Calculated properties

formula	symmetry	method	theoretical width of the largest electronic gap close to EF [eV]	theoretical gap between the highest occupied and lowest unoccupied levels [eV]
WMo3STe7	P1	DD-r2SCANH	1.005	1.005